Computed values

WTaSe₄ (space group P2/m, no. 10), (001) surface plane by r2SCAN+D4 → surface energy 0.17 J/m2
FeMnTi₂ (space group Fm3̄m, no. 225), (111) surface plane by r2SCAN → electron work function 3.68 eV